1. Σ7 (321)[-111] symmetric tilt grain boundary in fcc Cu, pulled along its normal at 0 K with the lateral lattice held, 50-site bicrystal 4.4 Å across at its narrowest with boundaries 12 Å apart, 450 eV cutoff, strain counted from the clean bicrystal's length, tension positive: PBEsol stress along the loading direction at 16.5% strain 17.7 GPa